DFT results

According to LAK on r2SCAN geometries, an O atom (bonded to 2 In and 1 Ga; 3.44 Å from the defect) at an O vacancy (charge +2; the missing O was bonded to 2 Ga and 1 Zn; nearest metals Ga at 1.6 Å, Zn at 1.9 Å, Zn at 2.5 Å, Ga at 2.8 Å and Zn at 3.1 Å) in InGaZnO4 in the amorphous state (remark: such values missed their lab check; a learned potential made the glass; includes a lasting rearrangement of the glass; the sign means little, as η is near 1) has a ¹⁷O C_Q of 3.45 MHz.
According to HSE, the point defect P_Al in sapphire (Al2O3) (net spin 0 μB at charge +2 and 1 μB at charge +1) (remark: one charge is never the lowest (negative U); such barriers missed their lab check, and real ones can be far lower) has a classical activation energy for hole capture at charge +1, from the CC diagram of 0.98 eV.